Calculated properties

We ran HSE06 on the manganese–phosphorus complex (Mn$_{Ga}$–P$_{N}$) in wurtzite gallium nitride (P6$_3$mc, hexagonal) (in its lowest form at each charge) (remark: not checked against measurements) and found that its transition level above valence band (+2/+1) is 0.49 eV, its pressure coefficient of the transition level's height above the valence band (+2/+1) is 0 meV/GPa and its pressure coefficient of the transition level's depth below the conduction band (+2/+1) is 38 meV/GPa. We ran r2SCAN molecular dynamics on one impact of a neutral 25 eV Ar atom on α-cristobalite SiO$_2$(101) with 4.9 × 10¹⁴ Cl atoms/cm² (incident along the normal, on a line that passes 1.52 Å from Cl 1.5 Å above the top and 1.48 Å from Si 0.5 Å below the top, slab at 0 K) (remark: one trajectory, not a mean) and found that its greatest recoil energy of any of the slab's Cl atoms is 6.13 eV. We ran PBEsol on Fe diffusion along the coincident-site Cu(111)/Si$_3$N$_4$(0001) heterointerface (β-Si$_3$N$_4$) (matched at 9:1 surface cells, rotated by 0°, Si3N4 strained by -0.3% and -0.3%) (remark: the same calculation in r2SCAN missed its lab check; an idealized interface) and found that its energy of the substitutional Fe above the most stable state of Fe there is 0.00 eV, its energy of the pair of substitutional Fe and a vacancy on Cu sites above the most stable state of Fe there is 0.84 eV and its energy of the Fe interstitial or interstitialcy above the most stable state of Fe there is 0.46 eV. We ran RPBE ΔSCF on r2SCAN+rVV10 geometries on an Ir atom (bonded to 5 C, and to O and 3 Ir of the surface) of intact adsorbed (1,3-cyclohexadiene)(methylcyclopentadienyl)iridium on 0.25 ML O(fcc)/Ir(111)-(2×2) (coverage 0.98 per nm²) (remark: not checked against measurements; partly dissociated, with a bond stretched by over 18%; a bond of the surface opens; less sure for a transition metal in a compound) and found that its core-level Ir 4f7/2 binding-energy shift (relative to Ir bonded to 9 C in gaseous Ir(MeCp)(chd), after adding the adsorbate-free surface's work function) is 0.06 eV. We ran r2SCAN+rVV10 on the reaction SiH3(NiPr2) → SiH3* + NiPr2* (dissociative adsorption) on Si(100)-p(2×2) buckled-dimer surface, adsorbate-free (1.18 nm² cell) (remark: the path was followed in a higher electronic state) and found that its zero-point correction to the reaction energy (from the separated reactants to the product) is -0.01 eV. We ran r2SCAN on an O atom (bonded to 3 Ga at 1.85 to 1.93 Å) (the lower in coupling of 2 such) in Ga$_2$O$_3$ (amorphous) (defect-free, quenched sample 6) (remark: such values missed their lab check; a learned potential made the glass) and found that its quadrupole coupling C_Q of ¹⁷O is 4.57 MHz and its field-gradient asymmetry η is 0.39. When the reaction Ru(CH2CHCHCH2)(PhEt)* → Ru(CH2CHCHCH)(PhEt)* + H* on Ru(0001) precovered with 5.0 O per nm² (1.59 nm² cell, PhEt: ethylbenzene) is calculated with rev-vdW-DF2 (remark: this method missed its lab check on clean surfaces' barriers), the energy of the transition state relative to the gas-phase reactant is -2.04 eV and the energy of the transition state less that on the clean surface, both relative to the gas is 1.03 eV. We ran LC-ωPBE-D3(BJ)/SMD//B3LYP-D4 on the aqueous cleavage of the Si-O bond of Si(CH3)(OH)2-OSiH3 (a cluster model of a low-k organosilicate) by H3PO4 with H3O⁺ (3 further explicit waters, etchant at 1 mol/L, its parts already together, associative path) (remark: this method missed its lab check) and found that its Gibbs energy barrier at 25 °C (largest rise from the reactants or any minimum reached first) is 81.8 kJ/mol and its log10 of the Eyring rate per bond in s⁻¹ (25 °C, 1 mol/L of preassociated etchant) is -1.5. We ran HSE06 on r2SCAN geometries on an In atom (bonded to 5 O; 3.42 Å from the defect) at interstitial H (charge -1; as a hydroxyl; nearest metals Zn at 2.5 Å, Zn at 2.6 Å, Zn at 2.6 Å, In at 2.7 Å and In at 2.8 Å) in amorphous InZnO_x (In/Zn = 2/1) (remark: such values missed their lab check, which had only other elements; a learned potential made the glass; it may ionize in a larger cell; metals trap two of the electrons, and in HSE06 such forms are almost never as stable as charge +1) and found that its quadrupole coupling C_Q of ¹¹⁵In is -226 MHz. We ran transition-state theory on r2SCAN+rVV10 on the reaction Al-O + H2O → Al-OH + H-O of one molecule with one Al-O bond in amorphous phase of LaAlO$_3$ (at one 1.71 Å bond picked for a low transition state, with the attacked Al bonded to 4 O, and the leaving O to 1 Al and 2 La at angles of 128° and 130° to the bond) (remark: not checked against measurements; a learned potential made the glass; other bonds change too; the search is unsure in glasses with a metal; rough, as the saddle's unstable mode wasn't resolved; the attacked bond doesn't fully break; includes a lasting rearrangement of the glass; no tunnelling or back reaction) and found that its log10 of the rate per bond in s⁻¹ (in equilibrium with the gas at 1 bar, 400 °C) is 3.7 and its log10 of the rate per bond in s⁻¹ (in equilibrium with the gas at 1 bar, 900 °C) is 4.0. When fcc Al Σ5 (310)[001] symmetric tilt grain boundary with Mg segregant (0.99 solute atoms per nm²) is calculated with PBEsol (remark: the same calculation in r2SCAN missed its lab check), the segregation energy from its most stable site in bulk Al (negative if bound) (most stable site) is -0.49 eV. When an F atom (in F5Mo; bonded to Mo, and to Hf of the surface) of reacted MoF6 (split into F5MoO (with O from the slab, on Hf) and F (on Hf)) on hydroxylated monoclinic HfO$_2$(001) surface (7.6 bridging OH/nm²) (coverage 0.95 per nm²) is calculated with PBEsol ΔSCF on r2SCAN+rVV10 geometries (remark: its lab check passed, but had no case like this; other products may be lower), the core-level F 1s binding energy (from the vacuum level of the adsorbate-free surface, calibrated to one measured line) is 689.87 eV.